{"compound": "wurtzite BeSe", "method": "r2SCAN+rVV10", "volume [Å³ per atom]": 17.2}
{"compound": "Sc₅SbTe₄", "space_group": "No. 87", "method": "r2SCAN+rVV10", "remark": "80% if the elements aren't told apart", "share of the equilibrium shape on its main form of face [%]": 46}
{"compound": "2H-GaAgO₂", "space_group": "No. 194", "method": "r2SCAN+rVV10", "magnetic moment [μB per atom]": 0.00}
{"compound": "ZrAsS", "space_group": "No. 129", "method": "r2SCAN+rVV10", "formation energy [eV per atom]": -1.32}
{"compound": "strontium tantalum oxide (Sr₅Ta₄O₁₅)", "space_group": "No. 164", "system": "(101̄3)-oriented surface", "method": "r2SCAN meta-GGA", "surface energy [J/m²]": 1.13}
{"compound": "ordered Sn₀.₇₅Si₀.₂₅O₂", "space_group": "No. 154", "method": "r2SCAN meta-GGA", "density [g/cm³]": 4.55, "energy above competing phases [meV/atom]": 320, "cohesive energy [eV/atom]": 4.94}
{"compound": "La-Ir-Ga compound La₂IrGa", "space_group": "No. 11", "system": "(101̄)-oriented surface", "method": "r2SCAN+rVV10", "surface energy [J/m²]": 0.84}
{"compound": "Ca7Mg24ZnO32", "space_group": "Fmmm", "method": "r2SCAN0", "volume [Å³ per atom]": 10.2}